Simulation summary

We ran transition-state theory on ωB97M-V//r2SCAN+rVV10 on the reaction [C6H5S]* + Mo(CO)6 → [C6H5S]Mo(CO)5* + CO at a full inhibitor layer of benzenethiol (bound by PhSH + OH* → C6H5S* + H2O; 2.7 per nm²) on amorphous Al2O3 with 7.2 OH per nm² (1.11 nm² cell, gas at 10 Pa) (remark: not checked against measurements; from a constrained structure, not a true saddle; one patch of a glass that a learned potential made; the slab has a lower form; with estimated vibrations) and found that its Arrhenius activation energy of the reaction from the adsorbed state at 250 °C is 1.48 eV, its lg(k/s⁻¹) for the reaction starting from the adsorbed state, 250 °C is -2.0, its log10(k_−1/s⁻¹) for the reverse step at 250 °C is 3.6 and its log10 of the probability of reaction per gas-surface collision at 250 °C is -10.8.
When the reaction Mo(cht)(CO)3 → Mo(cht)(CO)2* + CO (Mo(cht)(CO)3 = tricarbonyl(cycloheptatriene)molybdenum) on amorphous Ta₂O₅ with 4.7×10¹⁴ OH/cm² (at a gas pressure of 10 Pa, in a 1.27 nm² simulation cell) is calculated with transition-state theory on r2SCAN+rVV10 (remark: this method missed its lab check on sticking probabilities; one patch of a glass that a learned potential made; other bonds change too; the slab has a lower form), the Arrhenius activation energy of the reaction from the adsorbed state at 250 °C is 1.54 eV, the log10 of the pre-exponential factor for the reaction from the adsorbed state in s⁻¹ at 250 °C is 12.1, the lg(k/s⁻¹) for the reaction starting from the adsorbed state, 250 °C is -2.7, the log10(k_−1/s⁻¹) for the reverse step at 250 °C is 5.6 and the log10 of the probability of reaction per gas-surface collision at 250 °C is -8.9.
We ran transition-state theory on rev-vdW-DF2//r2SCAN+rVV10 on the reaction GaMe3 → C3H8Ga* + H* (by C-H scission, on the surface's metal atoms; GaMe3 = trimethylgallium) on TiN (100), bare (at a gas pressure of 10 Pa, in a 1.16 nm² simulation cell) (remark: this method missed its lab check on sticking probabilities) and found that its Arrhenius activation energy of the reaction from the adsorbed state at 250 °C is 1.69 eV, its lg(k/s⁻¹) for the reaction starting from the adsorbed state, 250 °C is -3.5, its log10(k_−1/s⁻¹) for the reverse step at 250 °C is 6.6 and its log10 of the probability of reaction per gas-surface collision at 250 °C is -11.7.
When the reaction HfCl4 → HfCl3* + Cl* at a full inhibitor layer of benzotriazole (bound by benzotriazole → C6H5N3*; 1.9 per nm²) on clean (0001) surface of ruthenium (at a gas pressure of 10 Pa, in a 1.57 nm² simulation cell) is calculated with transition-state theory on rev-vdW-DF2//r2SCAN+rVV10 (remark: not checked against measurements; with estimated vibrations), the Arrhenius activation energy of the reaction from the adsorbed state at 250 °C is 0.26 eV, the lg(k/s⁻¹) for the reaction starting from the adsorbed state, 250 °C is 10.6, the log10(k_−1/s⁻¹) for the reverse step at 250 °C is 11.7 and the log10 of the forward turnover frequency in s⁻¹ at 250 °C, neglecting the reverse reaction is 4.1.
When the reaction InMe3 → InMe2* + Me* (InMe3 = trimethylindium) at a full inhibitor layer of butanethiol (bound by BuSH → C4H9S* + ½ H2; 5.9 per nm²), less one molecule per cell, on clean (110) surface of molybdenum (at a gas pressure of 10 Pa, in a 1.54 nm² simulation cell) is calculated with transition-state theory on r2SCAN+rVV10 (remark: not checked against measurements; from a constrained structure, not a true saddle; the inhibitors move aside, over an unknown barrier; the top may be a constrained point on the way into the layer; with estimated vibrations), the Arrhenius activation energy of the reaction from the adsorbed state at 250 °C is 0.59 eV, the log10 of the pre-exponential factor for the reaction from the adsorbed state in s⁻¹ at 250 °C is 11.1, the lg(k/s⁻¹) for the reaction starting from the adsorbed state, 250 °C is 5.4 and the log10 of the probability of reaction per gas-surface collision at 250 °C is -8.2.
When the reaction Ru(PhEt)(Et-chd) → Ru(PhEt)* + Et-chd (Ru(PhEt)(Et-chd) = (1-ethyl-1,4-cyclohexadiene)(ethylbenzene)ruthenium) on AlN(0001), with NH2 on three in four of the top Al atoms and NH3 on the rest (1.00 nm² cell, gas at 10 Pa) is calculated with transition-state theory on HSE06-D3(BJ)//r2SCAN+rVV10 (remark: r2SCAN+rVV10 missed its lab check on sticking probabilities; a lower path may exist; an upper limit; crowded by its periodic images; from a constrained structure, not a true saddle; the polar slab has an unscreened field; with estimated vibrations), the Arrhenius activation energy of the reaction from the adsorbed state at 250 °C is 2.14 eV and the lg(k/s⁻¹) for the reaction starting from the adsorbed state, 250 °C is -10.1.
We ran transition-state theory on rev-vdW-DF2//r2SCAN+rVV10 on the reaction nPrCOOH → C4H7O2* + H* (by O-H scission; nPrCOOH = butanoic acid) on clean (111) surface of copper (at a gas pressure of 10 Pa, in a 0.88 nm² simulation cell) (remark: this method missed its lab check on sticking probabilities) and found that its Arrhenius activation energy of the reaction from the adsorbed state at 250 °C is 0.55 eV, its lg(k/s⁻¹) for the reaction starting from the adsorbed state, 250 °C is 7.6, its log10(k_−1/s⁻¹) for the reverse step at 250 °C is 4.8 and its log10 of the probability of reaction per gas-surface collision at 250 °C is -4.4.
When the reaction O-H* + Hf(NEtMe)4 → O-Hf(NEtMe)3* + HNEtMe (Hf(NEtMe)4 = tetrakis(ethylmethylamido)hafnium) at a full inhibitor layer of bis(dimethylamino)dimethylsilane (bound by SiMe2(NMe2)2 + H* → SiC4H12N* + C2H7N; 1.7 per nm²) on amorphous HfO₂ with 6.7×10¹⁴ OH/cm² (at a gas pressure of 10 Pa, in a 1.19 nm² simulation cell) is calculated with transition-state theory on r2SCAN+rVV10 (remark: not checked against measurements; a surface atom is drawn up, over an unknown barrier; an unconfirmed saddle; one patch of a glass that a learned potential made; with estimated vibrations), the Arrhenius activation energy of the reaction from the adsorbed state at 250 °C is 1.74 eV, the log10 of the pre-exponential factor for the reaction from the adsorbed state in s⁻¹ at 250 °C is 11.0, the lg(k/s⁻¹) for the reaction starting from the adsorbed state, 250 °C is -5.8, the log10(k_−1/s⁻¹) for the reverse step at 250 °C is 3.1 and the log10 of the probability of reaction per gas-surface collision at 250 °C is -17.4.
We ran transition-state theory on optB88-vdW//r2SCAN+rVV10 on the reaction [C4H9O3P]H* + MoCl5 → [C4H9O3P]MoCl4* + HCl at a full inhibitor layer of butylphosphonic acid (bound by BuPO3H2 + OH* → PC4H10O3* + H2O; 3.4 per nm²), less one molecule per cell, on amorphous TiO₂ with 4.1×10¹⁴ OH/cm² (at a gas pressure of 10 Pa, in a 1.46 nm² simulation cell) (remark: not checked against measurements; from a constrained structure, not a true saddle; one patch of a glass that a learned potential made; the products lie above the transition state; the reference layer relaxed to a lower form; with estimated vibrations) and found that its Arrhenius activation energy of the reaction from the adsorbed state at 400 °C is 0.57 eV, its lg(k/s⁻¹) for the reaction starting from the adsorbed state, 400 °C is 8.9 and its log10 of the probability of reaction per gas-surface collision at 400 °C is -0.7.
We ran transition-state theory on optB88-vdW//r2SCAN+rVV10 on the reaction Mo(NtBu)2(NMe2)2 → Mo(NtBu)2(NMe2)* + NMe2* (Mo(NtBu)2(NMe2)2 = bis(tert-butylimido)bis(dimethylamido)molybdenum) at a full inhibitor layer of trimethoxy(propyl)silane (bound by Si(nPr)(OMe)3 → SiC5H13O2* + CH2O* + ½ H2; 2.0 per nm²), less one molecule per cell, on clean (110) surface of tungsten (at a gas pressure of 10 Pa, in a 1.48 nm² simulation cell) (remark: not checked against measurements; a higher saddle may lie on the way; an unconfirmed saddle; the reference layer relaxed to a lower form; with estimated vibrations) and found that its Arrhenius activation energy of the reaction from the adsorbed state at 250 °C is 0.56 eV, its lg(k/s⁻¹) for the reaction starting from the adsorbed state, 250 °C is 7.7, its log10(k_−1/s⁻¹) for the reverse step at 250 °C is 8.8 and its log10 of the forward turnover frequency in s⁻¹ at 250 °C, neglecting the reverse reaction is 4.0.
When the reaction O-H* + Ru(tmm)(CO)3 → O-Ru(CO)3(tmm·H)* (Ru(tmm)(CO)3 = tricarbonyl(trimethylenemethane)ruthenium) at a full inhibitor layer of bis(dimethylamino)dimethylsilane (bound by SiMe2(NMe2)2 + H* → SiC4H12N* + C2H7N; 2.3 per nm²) on hydroxylated monoclinic ZrO₂(-111) with 4.5 bridging OH nm⁻² (at a gas pressure of 10 Pa, in a 1.33 nm² simulation cell) is calculated with transition-state theory on r2SCAN+rVV10 (remark: not checked against measurements; from a constrained structure, not a true saddle; other bonds change too; the reference layer relaxed to a lower form; with estimated vibrations), the Arrhenius activation energy of the reaction from the adsorbed state at 250 °C is 4.28 eV, the log10 of the pre-exponential factor for the reaction from the adsorbed state in s⁻¹ at 250 °C is 13.2, the lg(k/s⁻¹) for the reaction starting from the adsorbed state, 250 °C is -28.0 and the log10 of the probability of reaction per gas-surface collision at 250 °C is -42.9.
We ran transition-state theory on ωB97M-V//r2SCAN+rVV10 on the reaction O-H* + HfCl4 → O-HfCl3* + HCl at a full inhibitor layer of aniline (bound by aniline → C6H6N* + H*; 1.4 per nm²) on dried amorphous SiO₂ surface exposing strained Si sites (free OH density 1.4 nm⁻²) (at a gas pressure of 10 Pa, in a 1.45 nm² simulation cell) (remark: not checked against measurements; one patch of a glass that a learned potential made; the slab has a lower form; with estimated vibrations) and found that its Arrhenius activation energy of the reaction from the adsorbed state at 250 °C is 0.71 eV, its lg(k/s⁻¹) for the reaction starting from the adsorbed state, 250 °C is 6.3, its log10(k_−1/s⁻¹) for the reverse step at 250 °C is 7.7, its −k_B d ln k_des/d(1/T) of the gaseous product at 250 °C is 0.45 eV, its log10(k_des/s⁻¹) of the gaseous product at 250 °C is 11.0 and its log10 of the probability of reaction per gas-surface collision at 250 °C is 0.0.
When the reaction [C4H7O2]* + Hf(NMe2)4 → NMe2* + [C4H7O2]Hf(NMe2)3 (Hf(NMe2)4 = tetrakis(dimethylamido)hafnium) at a full inhibitor layer of butanoic acid (bound by nPrCOOH + NH2* → C4H7O2* + NH3; 4.3 per nm²) on amorphous Si3N4 with 4.3 NH2 and 4.3 NH per nm² (1.16 nm² cell, gas at 10 Pa) is calculated with transition-state theory on r2SCAN+rVV10 (remark: not checked against measurements; from a constrained structure, not a true saddle; its edge-sharing tetrahedra may be unusually reactive; one patch of a glass that a learned potential made; the slab has a lower form; with estimated vibrations), the Arrhenius activation energy of the reaction from the adsorbed state at 250 °C is 4.68 eV, the log10 of the pre-exponential factor for the reaction from the adsorbed state in s⁻¹ at 250 °C is 8.6, the lg(k/s⁻¹) for the reaction starting from the adsorbed state, 250 °C is -36.5 and the log10 of the probability of reaction per gas-surface collision at 250 °C is -49.6.
When the reaction RuO4 → RuO4 (which only trades O with the surface, and is left with no bond to it) on amorphous MoO₃ with 4.1 OH/nm² (model of the native oxide on Mo) (at a gas pressure of 10 Pa, in a 1.46 nm² simulation cell) is calculated with transition-state theory on rev-vdW-DF2//r2SCAN+rVV10 (remark: this method missed its lab check on sticking probabilities; an upper limit; from a constrained structure, not a true saddle; one patch of a glass that a learned potential made; with estimated vibrations), the Arrhenius activation energy of the reaction from the adsorbed state at 250 °C is 1.02 eV, the lg(k/s⁻¹) for the reaction starting from the adsorbed state, 250 °C is 3.4 and the log10 of the forward turnover frequency in s⁻¹ at 250 °C, neglecting the reverse reaction is -5.7.
We ran transition-state theory on optB88-vdW//r2SCAN+rVV10 on the reaction O-H* + MoO2Cl2 → O-MoO2Cl* + HCl at a full inhibitor layer of (dimethylamino)trimethylsilane (bound by SiMe3(NMe2) + H* → SiC3H9* + C2H7N; 3.4 per nm²), less one molecule per cell, on (2×1)-reconstructed Si(100) with each dimer capped by one OH and one H (OH groups all on the same side of the row) (at a gas pressure of 10 Pa, in a 1.18 nm² simulation cell) (remark: not checked against measurements; an unconfirmed saddle; with estimated vibrations) and found that its Arrhenius activation energy of the reaction from the adsorbed state at 400 °C is 0.87 eV, its lg(k/s⁻¹) for the reaction starting from the adsorbed state, 400 °C is 6.7 and its log10 of the probability of reaction per gas-surface collision at 400 °C is -4.8.